Calculations on AlBr2 on the Al/Sc-terminated (111) surface of Al3Sc with rev-vdW-DF2 yield a shortest Al(adsorbate)–Al(surface) bond length of 2.65 Å, a d_min(Al–Sc), adsorbate Al to surface Sc of 2.96 Å, a d_min(Br–Sc), adsorbate Br to surface Sc of 2.80 Å and a maximum Al-Br bond length within the adsorbate of 2.42 Å.